Calculated properties

Q: What does DFT-r2SCAN give for tetragonal HfCrN (space group #129) (+2% uniaxial strain along [001])?
A: The length of lattice vector a is 3.091 Å, the lattice parameter c is 7.514 Å, the density ρ is 11.31 g/cc, the mean nearest-neighbour distance is 2.152 Å, the shortest Cr–X distance (X in the first shell) is 2.129 Å and the first-shell Cr bond distance (max.) is 2.129 Å.

Q: What does DFT (LDA) give for monoclinic TaPtSe4 (space group #10) (at 1 GPa)?
A: The electronic DOS in a window of about ±0.2 eV centered on the Fermi energy is 0.523 states/eV per atom.

Task: estimate the N12 result for trigonal NbMn8Co3 (space group #156).
Answer: calculated E_gap 0.00 eV

Q: What does WC give for hexagonal Nb2VMn3 (space group #194) (spins parallel) (remark: doubtful)?
A: The magnetic moment per atom is 0.38 μ_B/atom.